At the r²SCAN+D3(BJ)-ATM level, tetragonal Ag3Cu(100) surface (space group P4/nmm) (5.7 Å thick) shows an average DOS within approximately ±0.2 eV of the Fermi level of 0.277 states/eV per atom.

According to DFT-HSE06, a (110) film of YAuAgIn (about 10 Å thick) has an average DOS within approximately ±0.2 eV of the Fermi level of 0.419 states/eV per atom.

According to MS0, MoSi2-type Au2Al(101) surface (space group I4/mmm) (6.2 Å thick) has an average DOS within approximately ±0.2 eV of the Fermi level of 0.353 states/eV per atom.

At the AM05 level, tetragonal Nb2Pd(101) surface (space group I4/mcm) (6.0 Å thick) shows an average DOS within approximately ±0.2 eV of the Fermi level of 1.085 states/eV per atom.

At the DFT-PBEsol level, the (101) surface of Au5Zn4Ge (space group P4/mmm) (12.5 Å film) shows an average DOS within approximately ±0.2 eV of the Fermi level of 0.261 states/eV per atom.

At the sX-LDA level, monoclinic Y6C2N(010) surface (space group C2/m) (3.5 Å thick) shows an average DOS within approximately ±0.2 eV of the Fermi level of 0.794 states/eV per atom.

According to DFT-HSE06, the (100) surface of SrCaNb2O6 (space group I-42m) (5.6 Å film) has an average DOS within approximately ±0.2 eV of the Fermi level of 0.382 states/eV per atom.

At the DFT-PBEsol level, orthorhombic SrY3In2(110) surface (space group Pmc2_1) (4.7 Å thick) shows an average DOS within approximately ±0.2 eV of the Fermi level of 1.236 states/eV per atom.

According to DFT-r2SCAN, orthorhombic PtNi5Al6(010) surface (space group Cmmm) (18.5 Å thick) has an average DOS within approximately ±0.2 eV of the Fermi level of 0.427 states/eV per atom.

At the DFT-PBEsol level, rhombohedral PtAg(0001) surface (space group R-3m) (9.4 Å thick) shows an average DOS within approximately ±0.2 eV of the Fermi level of 0.827 states/eV per atom.

At the DFT-HSE06 level, orthorhombic Hf5NbRu6(001) surface (space group Immm) (6.8 Å thick) shows an average DOS within approximately ±0.2 eV of the Fermi level of 0.514 states/eV per atom.

At the DFT-r2SCAN level, a (001) surface slab of Ti5Ru6As (film thickness ~13 Å, plane indexed on the ordered lattice, V replacing the outermost Ti atoms) shows an average DOS within approximately ±0.2 eV of the Fermi level of 0.620 states/eV per atom, a spin polarization ratio near the Fermi energy of 15.33 % and a highest spin moment of any atom of 1.597 Bohr magnetons.

According to DFT-PBEsol, hexagonal Pd3In(0001) surface (space group P6_3/mmc) (20.4 Å thick) has an average DOS within approximately ±0.2 eV of the Fermi level of 0.852 states/eV per atom.

At the DFT-r2SCAN level, a (10-10) surface slab of Fe3Sn (thickness ~9 Å, Ge replacing the outermost Sn atoms) shows an average DOS within approximately ±0.2 eV of the Fermi level of 0.618 states/eV per atom, a spin polarization ratio near the Fermi energy of -38.86 % and a highest spin moment of any atom of 2.838 Bohr magnetons.

At the DFT-PBEsol level, orthorhombic RhPtGe2 (space group Pmn2_1) shows an average DOS within approximately ±0.2 eV of the Fermi level of 0.185 states/eV per atom.

At the DFT-PBEsol level, orthorhombic Zr3Ni (space group Cmcm) shows an average DOS within approximately ±0.2 eV of the Fermi level of 1.071 states/eV per atom, a Voigt–Reuss–Hill shear modulus of 35.59 GPa, a Hill Young's modulus EH of 96.63 GPa, a Poisson's ratio (Hill) of 0.357, a polycrystalline longitudinal sound velocity of 4.719 km s⁻¹ and a transverse acoustic velocity vT in polycrystalline form of 2.224 km s⁻¹.

At the r²SCAN+SOC level, tetragonal Mg8Bi (space group I4/mmm) shows an average DOS within approximately ±0.2 eV of the Fermi level of 0.388 states/eV per atom.

At the HSEsol+SOC level, a (100) film of NbIr2Cu (about 8 Å thick ({110} on the underlying tetragonal axes)) shows an average DOS within approximately ±0.2 eV of the Fermi level of 0.480 states/eV per atom.

According to r²SCAN+D3(BJ), the (11-20) surface of δ-Pd2Al3 (space group P-3m1) (4.2 Å film) has an average DOS within approximately ±0.2 eV of the Fermi level of 0.599 states/eV per atom.

According to DFT (LDA), a (110) surface slab of Y2CuGa (ca. 7 Å thick) has an average DOS within approximately ±0.2 eV of the Fermi level of 0.760 states/eV per atom.

At the r²SCAN+D3(BJ)-ATM level, Sr2CuOsO6 (space group I4/m) shows an average DOS within approximately ±0.2 eV of the Fermi level of 0.330 states/eV per atom, a spin polarization ratio near the Fermi energy of 69.42 % and a highest spin moment of any atom of 0.828 Bohr magnetons.

According to DFT-r2SCAN, a (100) surface slab of YMnSiN (approximately 7 Å thick, indexed in the unit cell of the ordered structure) has an average DOS within approximately ±0.2 eV of the Fermi level of 0.302 states/eV per atom, a spin polarization ratio near the Fermi energy of -3.27 % and a highest spin moment of any atom of 3.155 Bohr magnetons.

At the DFT-PBEsol level, the (100) surface of BaNbRhAs2 (space group I-4m2) (12.2 Å film) shows an average DOS within approximately ±0.2 eV of the Fermi level of 0.592 states/eV per atom.

According to DFT-HSE06, tetragonal Mg2CuAl (space group P4mm) has an average DOS within approximately ±0.2 eV of the Fermi level of 0.283 states/eV per atom and a mean Fermi velocity ⟨vF⟩ of 12.26 10⁵ m/s.